First-principles data

crystal  symmetry  case  theory  remark  diffusion activation energy at constant vacancy concentration [eV]
cubic ruthenium monoaluminide  Pm-3m  vacancy-mediated migration of gallium, occupying the Al lattice site, associated with a missing Al atom  RPBE on r2SCAN geometries  the same calculation in r2SCAN missed its lab check; a structure wasn't relaxed in its final electronic state; an upper bound; the vacancy wasn't relaxed in its final electronic state  2.81
hexagonal vanadium(III) nitride  P-6m2  vacancy-mediated migration of sodium, occupying the V lattice site, associated with a missing V atom  PBEsol on r2SCAN geometries  the same calculation in r2SCAN missed its lab check; a structure wasn't relaxed in its final electronic state  2.17